Crystal, Case, Theory, Remark, "Initial-state average ICOHP of the back bonds to Ni left unbroken, for surface Al that gains 2 added Cl neighbours [eV]", Final-state average ICOHP of the unbroken back bonds to Ni of surface Al atoms having 2 added Cl neighbours [eV]
"Cl-adsorbed NiAl(110) (θ = 8.7 Cl/nm², initially adsorbate-free surface)", simulation cell with a 0.92 nm² cross-section parallel to the surface, r²SCAN+rVV10, from a provisional projection, -1.42, -1.31